Simulation summary

Formula & System & Method & Remark & q for E$_{VBM}$ ≤ E$_{F}$ ≤ E$_{CBM}$ in a-In$_{3}$GaZn$_{2}$O$_{8}$ [e] \\
\hline
C on O's site with added H near the interface of amorphous HfO2 on amorphous In3GaZn2O8 & 2.5 Å into the amorphous In3GaZn2O8 from interface 1 & DFT (r2SCAN) & one site in one model; shallow levels aren't counted; the passivant doesn't stay bonded at the defect; includes a wider rearrangement of the stack; its depth differs with its charge & 7 \\